First-principles data

LDA run on Cu2GeTe4Zn (I-4), biaxial ε∥ = +1.6%, (001) plane finished: ΔE vs. the undeformed cell = 3.030 meV/atom, mean in-plane stress σ∥ (positive = tensile) = 1.147 GPa
PET-OMAD-S (machine-learned potential) run on C2HfSi (Cm), shear strain of +2.25% between the [010] and [100] directions finished: ΔE vs. the undeformed cell = 1.373 meV/atom, shear stress = 1.454 GPa
CHGNet 0.3.0+D3(BJ) (machine-learned potential) run on 4H-GaSe, (0001) in-plane biaxial strain of +2.4%, no out-of-plane cell relaxation finished: ΔE vs. the undeformed cell = 8.545 meV/atom, mean in-plane stress σ∥ (positive = tensile) = 1.995 GPa
PBEsol run on CdHgSSe (P3m1), +1.6% axial strain in the [0001] direction finished: ΔE vs. the undeformed cell = 1.259 meV/atom, uniaxial normal stress (compression negative) = 1.033 GPa
PET-MAD-S 1.6+D3(BJ) (machine-learned potential) run on ZrO2 (Pca21), +2% biaxial strain in the (100) plane finished: ΔE vs. the undeformed cell = 11.75 meV/atom, mean in-plane stress σ∥ (positive = tensile) = 8.406 GPa
GFN1-xTB (tight binding) run on tin silicide (SnSi7) (Pm), biaxial ε∥ = -1%, (001) plane finished: ΔE vs. the undeformed cell = 2.293 meV/atom, mean in-plane stress σ∥ (positive = tensile) = -1.589 GPa
optB86b-vdW run on PbSn2SSe2 (P-3m1), -1.2% biaxial strain in the (11-20) plane finished: ΔE vs. the undeformed cell = 2.620 meV/atom, mean in-plane stress σ∥ (positive = tensile) = -1.255 GPa
PET-MAD-S 1.6 (machine-learned potential) run on Y6ScAlN8 (P2/m), +1.5% uniaxial strain along [100] finished: ΔE vs. the undeformed cell = 2.069 meV/atom, uniaxial normal stress (compression negative) = 3.245 GPa
rigid-ion Morse (force field) run on magnesium zinc oxide (Mg5Zn3O8) (R3m), biaxial ε∥ = -0.5%, (0001) plane finished: ΔE vs. the undeformed cell = 0.573 meV/atom, mean in-plane stress σ∥ (positive = tensile) = -1.956 GPa
SevenNet-l3i5 (machine-learned potential) run on GeO6Si2 (C222), biaxial ε∥ = +2%, (010) plane finished: ΔE vs. the undeformed cell = 6.516 meV/atom, mean in-plane stress σ∥ (positive = tensile) = 3.523 GPa
EAM (force field) run on Fe5Co4Ni intermetallic (P4/mmm), biaxial ε∥ = -1%, (001) plane finished: ΔE vs. the undeformed cell = 0.788 meV/atom, mean in-plane stress σ∥ (positive = tensile) = -1.066 GPa
bond-order (force field) run on cadmium zinc telluride (Cd2ZnTe3) (P3m1), biaxial ε∥ = -3.6%, (0001) plane finished: ΔE vs. the undeformed cell = 18.66 meV/atom, mean in-plane stress σ∥ (positive = tensile) = -2.628 GPa
rev-vdW-DF2 run on Ge3Se3SnTe (Pm), (001) in-plane biaxial strain of -4.5%, no out-of-plane cell relaxation (remark: doubtful) finished: ΔE vs. the undeformed cell = 27.14 meV/atom
MACE-MPA-0 (machine-learned potential) run on Ge3Ni2Pt2Si (Pm), under uniaxial strain of +1% in the [001] direction, other dimensions fixed finished: ΔE vs. the undeformed cell = 0.765 meV/atom, uniaxial normal stress (compression negative) = 1.631 GPa
SevenNet-0 (machine-learned potential) run on iron nickel silicide (FeNiSi2) (P21), +1% axial strain in the [100] direction finished: ΔE vs. the undeformed cell = 0.412 meV/atom, uniaxial normal stress (compression negative) = 1.200 GPa
MACE-MPA-0 (machine-learned potential) run on Cd2STe (P3m1), biaxial ε∥ = +1.5%, (0001) plane finished: ΔE vs. the undeformed cell = 2.860 meV/atom, mean in-plane stress σ∥ (positive = tensile) = 0.957 GPa